DFT results

compound, space group, method, remark, energy relative to the P63mc structure [meV/atom]
ScAgNiGa, F-43m, LDA, doubtful: it includes the strain energy of another functional's geometry, 51.21